First-principles data

[r²SCAN] Ni2Pd3Ag in P4/mmm: density = 10.80 g/cm³, energy above competing phases = 45 meV/atom, cohesive energy = 4.07 eV/atom, states at Fermi level = 1.01 per eV per atom
[r²SCAN+U] cobalt trifluoride in No. 88: shear modulus = 34 GPa, Young's modulus = 83 GPa
[r²SCAN] Ti2P (101) in No. 62: surface energy = 2.02 J/m²
[r²SCAN] MgNb2RuSe6 in No. 12: density = 6.00 g/cm³, energy above competing phases = 80 meV/atom, cohesive energy = 4.51 eV/atom
[r²SCAN] Mg2TaO4 in P1: energy of formation = -2.91 eV per atom
[r²SCAN] Heusler ScAu2Al (331): surface energy = 1.16 J/m²
[r²SCAN+U] TiRu3O6 in No. 2: volume = 10.8 Å³ per atom
[r²SCAN with independent particles and HSE06's gap, at long wavelengths] t-hafnium oxide, gap: HSE06, wavelength: 589, thickness: 500: long-wave refractive index by independent particles = 2.10, long-wave birefringence by independent particles = 0.087 [measured: HfO2 (phase not stated): refractive index = 1.95 (infrared)]
[r²SCAN+U+rVV10] Mn2WO7 in No. 12: computed band gap = 2.38 eV
[r²SCAN] lithium cyanide in No. 63: bulk modulus = 105 GPa
[r²SCAN] MgNiH3 in No. 221: bulk modulus = 119 GPa
[r²SCAN] NbV2In in No. 225: volume = 16.9 Å³ per atom
[r²SCANh] lithium aluminum hydride in No. 30: mass that the first step gives off as H2 = 5.31 %
[r²SCAN] GeV2S4 in No. 227: bulk modulus = 85 GPa
[r²SCAN] RaCuNbS4 in I-4: energy of formation = -1.37 eV per atom
[r²SCAN] Cu2RhO2F in P-1 (remark: the magnetic order is undecided): largest atomic moment = 0.60 μB, magnetisation = 0.04 T, size of the spin polarisation at Fermi level = 81 %, lead of parallel spins over the best other order = 0.0 meV per magnetic atom